DFT results

vacancy-compensated In-doped Pca2₁ ZrO₂, In on 6.25% of cation sites and vacancies on 1.56% of O sites, (001) film, -2% biaxial strain, Zr₃₀In₂O₆₃ SQS cell, homogeneous polarization switching via Pbcm with O crossing the cation planes
functional: DFT (PBEsol)
remark: not checked against measurements
ferroelectric switching energy barrier: 132.0 meV per formula unit
energy of the switched state relative to the initial state, with the dopant sites unchanged: 9.8 meV per formula unit
switched charge density along c divided by two (Ps): 66.0 μC/cm²

wurtzite AlN with Fe on 16.7% of the cation sites, stress-free, one quasi-random Al40Fe8N48 cell, lowest unconstrained path found for polarization reversal in 48 formula units
functional: DFT (PBEsol)
remark: not checked against measurements; an electronic state is unsure
ferroelectric switching energy barrier: 75.4 meV per formula unit

wurtzite AlN with Sr on 12.5% of the cation sites and Zr on 12.5% of the cation sites, stress-free, one quasi-random Al36Sr6Zr6N48 cell, lowest unconstrained path found for polarization reversal in 48 formula units
functional: r2SCAN meta-GGA
remark: not checked against measurements
ferroelectric switching energy barrier: 37.4 meV per formula unit

wurtzite AlN with Zn on 16.7% of the cation sites and Hf on 16.7% of the cation sites, (0001) film at 0% biaxial strain, one quasi-random Al32Zn8Hf8N48 cell, uniform polarization reversal through the layered hexagonal structure
functional: r2SCAN meta-GGA
remark: not checked against measurements
ferroelectric switching energy barrier: 322.2 meV per formula unit
energy of the switched state relative to the initial state, with the dopant sites unchanged: -7.9 meV per formula unit
switched charge density along c divided by two (Ps): 120.6 μC/cm²

polar orthorhombic (Pca21) HfO2 with La on 6.25% of the cation sites and Ta on 6.25% of the cation sites, (001) film at -2% biaxial strain, one quasi-random Hf28La2Ta2O64 cell, uniform polarization reversal with oxygen crossing the cation planes, through Pbcm
functional: HSE06 on r2SCAN+rVV10 geometries
remark: not checked against measurements
ferroelectric switching energy barrier: 155.5 meV per formula unit

polar orthorhombic (Pca21) HfO2 with In on 6.25% of the cation sites and compensating vacancies on 1.56% of the O sites, (001) film at +2% biaxial strain, one quasi-random Hf30In2O63 cell, uniform polarization reversal with oxygen crossing the cation planes, through Pbcm
functional: r2SCAN+rVV10
remark: not checked against measurements
ferroelectric switching energy barrier: 182.2 meV per formula unit
energy of the switched state relative to the initial state, with the dopant sites unchanged: 12.6 meV per formula unit
switched charge density along c divided by two (Ps): 70.4 μC/cm²

polar orthorhombic (Pca21) HfO2 with La on 6.25% of the cation sites and compensating vacancies on 1.56% of the O sites, (111) film at 0% biaxial strain, one quasi-random Hf30La2O63 cell, uniform polarization reversal with the polar and spacer layers swapping roles
functional: r2SCAN+rVV10
remark: not checked against measurements; another path to the same state is lower
ferroelectric switching energy barrier: 81.1 meV per formula unit

wurtzite AlN alloyed with Hf at 2.08% of the metal sites and C at 2.08% of the non-metal sites, stress-free, one Al₄₇HfCN₄₇ SQS, homogeneous ferroelectric reversal along the path through the layered-hexagonal nonpolar reference
functional: DFT (PBEsol)
remark: not checked against measurements
ferroelectric switching energy barrier: 183.7 meV per formula unit
energy of the switched state relative to the initial state, with the dopant sites unchanged: 3.4 meV per formula unit
switched charge density along c divided by two (Ps): 131.1 μC/cm²

polar orthorhombic (Pca21) ZrO2 with Sc on 12.5% of the cation sites and compensating vacancies on 3.12% of the O sites, (111) film at 0% biaxial strain, one quasi-random Zr28Sc4O62 cell, lowest unconstrained path found for polarization reversal in 32 formula units
functional: DFT-LDA
remark: not checked against measurements; the polar phase is strongly distorted
ferroelectric switching energy barrier: 4.9 meV per formula unit

Ca- and Nb-codoped o-HfO₂ (Pca2₁), Ca at 6.25% and Nb at 12.5% of the cation sublattice, σ = 0, Hf₂₆Nb₄Ca₂O₆₄ SQS (one configuration), homogeneous P reversal through Pbcm, O anions traversing the metal planes
functional: DFT (PBEsol)
remark: not checked against measurements
ferroelectric switching energy barrier: 146.6 meV per formula unit
energy of the switched state relative to the initial state, with the dopant sites unchanged: 2.5 meV per formula unit
switched charge density along c divided by two (Ps): 69.2 μC/cm²

N,F-codoped polar orthorhombic HfO₂ (Pca2_1) with N on 3.12% and F on 3.12% of the anion sites, zero stress, Hf₃₂O₆₀N₂F₂ supercell, homogeneous switching via Pbcm with O atoms crossing the cation planes
functional: r2SCAN+rVV10
remark: not checked against measurements
ferroelectric switching energy barrier: 165.3 meV per formula unit
energy of the switched state relative to the initial state, with the dopant sites unchanged: 11.8 meV per formula unit
switched charge density along c divided by two (Ps): 67.0 μC/cm²

w-GaN:Dy with Dy at 4.17% of cation sites, stress-free, one Ga₄₆Dy₂N₄₈ SQS, homogeneous ferroelectric reversal along the path through the layered-hexagonal nonpolar reference
functional: r2SCAN meta-GGA
remark: not checked against measurements
ferroelectric switching energy barrier: 462.7 meV per formula unit
energy of the switched state relative to the initial state, with the dopant sites unchanged: 0.0 meV per formula unit
switched charge density along c divided by two (Ps): 130.7 μC/cm²